crystal  space group  functional  E_form [eV/atom]  experimental value
Cu2In2Se3S  C2  DFT (r2SCAN)  -0.6  -
orthorhombic Sr2SiO4  -  DFT (r2SCAN)  -3.3  formation enthalpy = -2270.5 kJ/mol (298 K)
Ir3Ge7  Im-3m  DFT (r2SCAN)  -0.2  -
K2Cu3Ge5O14  P-1  r²SCAN+U  -1.7  -
LaNi5Ge2  Immm  DFT (r2SCAN)  -0.4  -
IrCu  P4/nmm  DFT (r2SCAN)  0.1  -
V2ZnC MAX phase  -  DFT (r2SCAN)  -0.4  -
RuGe2  C2/m  DFT (r2SCAN)  -0.2  -